Simulation summary

HSEsol run on AgBiO2 (P4mm) finished: calculated smallest direct gap = 1.536 eV